Calculated properties

[r2SCAN] α-quartz SiO2, pair made of F substituting for O and H at an interstitial site, net magnetization 1 μB (q = -1), 0 μB (q = -2) (remark: it has rearranged away from the named sites; one charge is never the lowest (negative U); the pair isn't bound at some charges): mass-weighted displacement ΔQ between charge states -1 and -2 = 3.85 amu^½ Å, max. atomic displacement, -1/-2 = 0.66 Å
[DD-r²SCAN] β-Si3N4 (P63/m), C on Si's site next to C on Si's site, net spin 0 μB at charge 0 and 1 μB at charge -1, in a metastable form at charge 0 (remark: one charge is never the lowest (negative U); the pair isn't bound at some charges): mass-weighted displacement ΔQ between charge states 0 and -1 = 0.95 amu^½ Å, max. atomic displacement, 0/-1 = 0.13 Å
[DD-r²SCAN] 4H-SiC (P63mc), interstitial Ru, net spin 0 μB at charge 0 and 1 μB at charge -1 (remark: one charge is never the lowest (negative U)): mass-weighted displacement ΔQ between charge states 0 and -1 = 3.43 amu^½ Å, max. atomic displacement, 0/-1 = 0.39 Å
[HSE06] ferroelectric orthorhombic HfO2, Mg substituting for Hf, net magnetization 1 μB (q = -1), 0 μB (q = -2) (remark: one charge is never the lowest (negative U)): mass-weighted displacement ΔQ between charge states -1 and -2 = 3.06 amu^½ Å, max. atomic displacement, -1/-2 = 0.16 Å
[DD-r²SCAN] beta-Ga2O3 (C2/m), F on O's site next to a vacancy of Ga, on the Ga site with 4 O neighbours at a mean 1.84 Å and the O site with 3 Ga neighbours at a mean 1.91 Å, net spin 1 μB at charge -1 and 0 μB at charge -2, in a metastable form at charge -2: mass-weighted displacement ΔQ between charge states -1 and -2 = 2.49 amu^½ Å, max. atomic displacement, -1/-2 = 0.19 Å
[HSE06] GaN, pair made of Al substituting for Ga and a vacant N site, net magnetization 0 μB (q = +3), 1 μB (q = +2) (remark: one charge is never the lowest (negative U); the pair isn't bound at some charges): mass-weighted displacement ΔQ between charge states +3 and +2 = 3.94 amu^½ Å, max. atomic displacement, +3/+2 = 0.32 Å